First-principles data

formula, symmetry, system, theory, remark, result, experimental value
rhombohedral FeO6ScTi2, R3, -, MACE-MPA-0 (machine-learned potential), -, GH 46.38 GPa; Hill-averaged Young's modulus 127.0 GPa; C11 254.8 GPa; C12 141.4 GPa; C13 122.9 GPa; C33 192.4 GPa, -
orthorhombic ordered CoSn0.5Si0.5, Imm2, (100) plane strained biaxially by -3%, DFT (LDA), -, N(E) within ~0.4 eV of EF 0.646 states/eV per atom, -
MnTe, Cmcm, -, DFT-PBEsol, doubtful, N(E) within ~0.4 eV of EF 0.579 states/eV per atom, -
orthorhombic CoCuGeSi, Pmc2_1, -, optB88-vdW, -, N(E) within ~0.2 eV of EF 0.318 states/eV per atom, -
trigonal ordered In0.75Ga0.25Te0.5Se0.5, P3m1, -, PBE+D3(BJ), -, lattice parameter a 4.110 Å; unit-cell edge length c 16.74 Å; ρ 5.608 g/cc; average nearest-neighbor distance 2.692 Å; minimum distance from Ga to its nearest neighbors 2.618 Å; longest center-to-vertex distance in the Ga coordination polyhedron 2.693 Å, -
trigonal Ga2N3Sc, P3m1, -, HSE03, -, theoretical smallest direct gap 3.366 eV, -
zinc-blende aluminium arsenide, F-43m, (001) plane strained biaxially by +1%, GLLB-SC, doubtful: the result may have an error that comes from the set-up or the analysis, CBM effective mass 0.35 m_0, "unstrained AlAs (zincblende, F-43m): electron mass = 0.35 m_e (X minimum)"
orthorhombic O6SnSrZr2, Pmm2, -, DFT-PBEsol, doubtful, hole effective mass (harmonic mean over directions) 2.057 m_0, -